Calculated properties

formula	symmetry	case	method	remark	result
MgCd2SeSTe	Cm, monoclinic	under biaxial strain of +1% in the (001) plane	PET-OMat-S+D3(BJ) (machine-learned potential)	-	lowest optical phonon at the zone centre (negative if imaginary) 41.35 cm⁻¹
IF3	Cmc21, orthorhombic	-	PBEsol+D3	doubtful	lowest optical phonon at the zone centre (negative if imaginary) 67.30 cm⁻¹
cadmium zinc selenide CdZn6Se7	R3m, rhombohedral	-	r2SCAN	-	lowest optical phonon at the zone centre (negative if imaginary) 25.54 cm⁻¹; mean lattice thermal conductivity at 300 K 7.938 W/(m K); lattice thermal conductivity across the c axis at 300 K 8.863 W/(m K); lattice thermal conductivity along the c axis at 300 K 6.088 W/(m K); mean lattice thermal conductivity at 300 K with a single isotope of each element 8.273 W/(m K)
V3C2N	Immm, orthorhombic	under biaxial strain of +0.5% in the (001) plane	PBEsol	-	lowest optical phonon at the zone centre (negative if imaginary) 100.2 cm⁻¹
Mg-Hf-Zn compound MgHfZn6	P4/mmm, tetragonal	-	PBEsol	-	lowest optical phonon at the zone centre (negative if imaginary) 77.75 cm⁻¹
niobium arsenide NbAs2	C2/m, monoclinic	under biaxial strain of +1.5% in the (001) plane	optPBE-vdW	-	lowest optical phonon at the zone centre (negative if imaginary) 124.0 cm⁻¹
Mg-Pt-Cu-Ga compound MgPtCuGa	F-43m, cubic	-	MACE-MPA-0 (machine-learned potential)	-	lowest optical phonon at the zone centre (negative if imaginary) 85.05 cm⁻¹
AgSbS	C2/m, monoclinic	at a pressure of 6 GPa	PBEsol	-	lowest optical phonon at the zone centre (negative if imaginary) 52.25 cm⁻¹
Nb-Cu compound NbCu3	I4/mmm, tetragonal	-	PET-OMAD-S (machine-learned potential)	-	lowest optical phonon at the zone centre (negative if imaginary) 166.5 cm⁻¹
hexagonal ZrO	-	-	optPBE-vdW	-	lowest optical phonon at the zone centre (negative if imaginary) 180.1 cm⁻¹
La-Ti-Pd-Au compound LaTi2PdAu	I4mm, tetragonal	-	PBEsol	-	lowest optical phonon at the zone centre (negative if imaginary) 88.67 cm⁻¹
K-Na-Cd-Bi compound KNaCd2Bi2	P4mm, tetragonal	-	PBEsol	-	lowest optical phonon at the zone centre (negative if imaginary) 21.64 cm⁻¹